DFT results

Compound  System  Functional  Remark  Result
clean Ru(0001) surface  reaction [C4H9S]* + Ti(NMe2)4 → NMe2* + [C4H9S]Ti(NMe2)3 (Ti(NMe2)4 = tetrakis(dimethylamido)titanium) at a full inhibitor layer of butanethiol (bound by BuSH → C4H9S* + ½ H2; 5.7 per nm²), 1.57 nm² cell  r²SCAN+rVV10  not checked against measurements; a structure isn't fully relaxed; a surface atom is drawn up, over an unknown barrier; an inhibitor lifts off the surface, over an unknown barrier; from a constrained structure, not a true saddle  TS energy relative to separated reactants 6.36 eV; reaction barrier from the adsorbed state 6.98 eV
gas-phase TaBr5···AlH(CH3)2 adduct formed prior to ligand exchange to TaHBr4 and Al(CH3)2Br  singlet  ωB97X-D3(BJ)  -  S_rel (298 K, 1 bar, separated reactants as zero) -190.2 J/(mol K); length of the extra tantalum-carbon bond connecting the two reaction partners 2.37 Å; Mayer bond order of the extra tantalum–carbon bond connecting the two reactant fragments 0.66; length of the extra tantalum-hydrogen bond connecting the two reaction partners 2.29 Å; Mayer bond order of the extra tantalum–hydrogen bond connecting the two reactant fragments 0.12; Σq_Hirshfeld (atoms of reactant 1) 0.05 e